First-principles data

the aqueous cleavage of the Sn-O bond of Sn(OH)3-OGa(OH)2(H2O) (a cluster model of an oxide of In, Ga, Zn or Sn, such as IGZO or ITO) by H3PO4 (explicit solvation by 3 further H2O, 1 mol dm⁻³ etchant, mechanism in which the metal first coordinates the new ligand) was studied in ωB97M-V/C-PCM//B3LYP-D4 (remark: this method missed its lab check; includes the metal's uptake of water; the metal may hold too few waters; forms with a further bridge, which can be much lower, were left out), where its Gibbs free energy of association of the separated reactants into the reactant complex at 25 °C equals -17.1 kJ/mol, its free energy of the Sn–O bond-forming transition state TS1 relative to the isolated reactants at 25 °C equals -31.0 kJ/mol, its relative free energy ΔG of IM1 at 25 °C (bond still intact, new ligand other than water at the metal centre, separated reactants taken as zero) equals -63.2 kJ/mol, its G(TS2, 2 H transfers) − G(separated reactants) at 25 °C equals -57.3 kJ/mol, its ΔG of the second intermediate vs. separated reactants (bond intact, new ligand other than H2O on the metal, 25 °C) equals -106.9 kJ/mol and its Gibbs energy of the third activated complex (Sn-O bond forming) minus the summed Gibbs energies of the individual reactants at 25 °C equals -87.9 kJ/mol.
Within ωB97M-V without VV10//ωB97X-D3(BJ), gaseous MoCl(NH2) (name: amidochloromolybdenum) (remark: not checked against measurements) is found to have a mean static electronic polarizability volume α′ of 10.7 Å3.
The reaction SiH4(g) → SiH3* + H* (dissociative adsorption) at neighbouring atoms of two dimers in one row (bare Ge and bare Ge) on clean Ge(001)-2×1 (2.56 nm² cell) was studied in rev-vdW-DF2//r2SCAN+rVV10 (remark: r2SCAN+rVV10 missed its lab check on barriers; a lower path may exist), where its activation energy from the adsorbed state equals 0.62 eV, its transition-state energy relative to the separated reactants equals 0.33 eV, its backward reaction barrier equals 1.31 eV and its effective energy barrier (largest climb from any state to any later state on the path) equals 0.62 eV.
SiH4 on hydroxylated bixbyite Y2O3(111) with 3.1 bridging OH per nm² (molecular adsorption, coverage 0.52 nm⁻²) was studied in r2SCAN+rVV10, where its net atoms-in-molecules (Bader) charge on the adsorbate equals 0.01 e and its change in vacuum level on adsorption equals 0.56 eV.
VBr2⁻(g) → VBr(g) + Br⁻(g) was studied in ωB97M-V//ωB97X-D3(BJ) (remark: not checked against measurements), where its ΔE_diss(0 K) equals 2.53 eV.
Within PBE0-D3(BJ)//ωB97X-D3(BJ), the gas-phase dissociative ionization e⁻ + MoO2Cl(OiPr) → MoO2Cl⁺ + OiPr + 2 e⁻ (remark: not checked against measurements) is found to have a thermochemical threshold at 0 K of 13.56 eV.
a parallel bilayer of boron phosphide on MoS2 in AbA Bc stacking (stacking written from the bottom layer up, anion sites capitalized, lattice mismatch fully accommodated by strain) was studied in rev-vdW-DF2 with spin-orbit coupling (remark: not checked against measurements), where its valence band edge E_v(K) relative to the vacuum above the top surface equals -5.297 eV, its VBM weight on layer 1 from the bottom equals 3 %, its VBM weight on layer 2 from the bottom equals 97 %, its K-valley conduction band edge E_c relative to the vacuum level on the upper side equals -4.473 eV, its wavefunction weight on layer 1 from the bottom at the conduction band edge E_c equals 12 % and its wavefunction weight on layer 2 from the bottom at the conduction band edge E_c equals 88 %.
Within optB86b-vdW on r2SCAN geometries, Al diffusion via vacancies in RuTi (space group Pm-3m) (Ru-site substitutional–vacancy pair, vacancy also on the Ru site) (remark: not checked against measurements; a structure wasn't relaxed in its final electronic state) is found to have a binding energy of the solute–vacancy pair (positive values mean binding) of 0.02 eV.
Within DFT (r2SCAN), a Zn atom (neighbours O at 1.95, 2.00, 2.04 and 2.10 Å; nearest metal Zn at 2.79 Å; 2.59 Å from the defect) at interstitial H (charge +1; as a hydroxyl; nearest metals Zn at 2.4 Å, Zn at 2.6 Å, Zn at 2.6 Å, Zn at 2.6 Å and Zn at 2.7 Å) in amorphous In-Zn oxide (In:Zn = 1:2) (remark: such values missed their lab check; a learned potential made the glass; the structure isn't a minimum in HSE06; the sign means little, as η is near 1) is found to have a ⁶⁷Zn NMR quadrupolar coupling parameter C_Q of 18.4 MHz and an electric-field-gradient (EFG) asymmetry η of 0.94.
Within transition-state theory on optB88-vdW//r2SCAN+rVV10, the reaction Cl* + SiHCl3 → H* + SiCl4 on Si0.5Ge0.5(100)-(2×1), with one Cl on each dimer atom (1.22 nm² cell, gas at 10 Pa) (remark: r2SCAN+rVV10 missed its lab check on sticking probabilities; one random arrangement of the alloy) is found to have a log10 of the net rate per site in s⁻¹ at 150 °C, ignoring competing reactions of -16.3, a log10 of the net rate per site in s⁻¹ at 250 °C, ignoring competing reactions of -13.3, a log10 of the net rate per site in s⁻¹ at 350 °C, ignoring competing reactions of -11.2 and a log10 of the net rate per site in s⁻¹ at 450 °C, ignoring competing reactions of -9.6.
Within rev-vdW-DF2, decomposition of adsorbed CH3C(C)CHC(C)CH3 to adsorbed CH3C(C)CH and adsorbed CH3CC on Ru(0001) with 3.9 preadsorbed N atoms per nm² (in-plane cell area 1.02 nm²) (remark: this method missed its lab check on clean surfaces' barriers; the layer rearranges into a higher form than its reference, and a lower one may exist; the search may have missed a lower arrangement of the layer) is found to have a forward barrier E_a,fwd, referenced to the adsorbed reactant of 1.49 eV, a transition-state energy relative to the separately adsorbed products of 0.69 eV and a difference in gas-referenced transition-state energy between the covered and clean surfaces (covered − clean) of 1.00 eV.
Within ωB97M-V/SMD//B3LYP-D4 with no outer waters, the aqueous equilibrium [NbO(OH)3(H2O)2] + C2H5NO2 ⇌ [NbO(C2H4NO2)(OH)2(H2O)] + 2 H2O (ligand, in any protonation state: glycinate) (remark: not checked against measurements, and ωB97M-V/SMD's mean absolute error on binding constants is 8.1 log units) is found to have a decadic logarithm of K_eq at 25 °C of 7.3 and a ΔG°_rxn(25 °C) of -41.5 kJ/mol.
the gas-phase metathesis of WCl6 with SiH3N(CH3)2 to form W(N(CH3)2)Cl5 and SiH3Cl was studied in r2SCAN-D4//ωB97X-D3(BJ) (remark: not checked against measurements; part of the path wasn't followed, so the barrier may be higher), where its ΔH‡(298 K) relative to separated reactants on the singlet surface equals 104.8 kJ/mol.
One CO2 molecule in amorphous SiO2 of low density (at one cell's bottleneck, in a ring of 9 Si and 9 O atoms, centred 2.83 Å from the nearest atom of the undisturbed glass, closest contact C to O 2.89 Å, at the transition state) was studied in r2SCAN+rVV10 (remark: the glass is a bond-switching model), where its highest harmonic frequency from the guest-only partial Hessian equals 2410 cm-1, its 2nd highest harmonic frequency of the guest (host atoms fixed) equals 1350 cm-1, its 3rd highest harmonic frequency of the guest (host atoms fixed) equals 640 cm-1, its 4th highest harmonic frequency of the guest (host atoms fixed) equals 630 cm-1, its 5th highest harmonic frequency of the guest (host atoms fixed) equals 140 cm-1 and its 6th highest harmonic frequency of the guest (host atoms fixed) equals 130 cm-1.
MeNH2 adsorbed on bare W(110) (molecular adsorption, coverage 0.88 nm⁻²) was studied in rev-vdW-DF2 (remark: the same calculation in r2SCAN+rVV10 missed its lab check), where its binding energy to the surface (negative if bound) equals -1.39 eV.
A substitutional Li impurity at the Ti site (LiTi) in TiAlN2 (space group I4_1/amd) (atomically ordered alloy) was studied in RPBE on r2SCAN geometries (remark: not checked against measurements), where its E_sol(Li), μ_Li = E_bulk(Li), μ_Ti = E_bulk(Ti) equals 0.75 eV.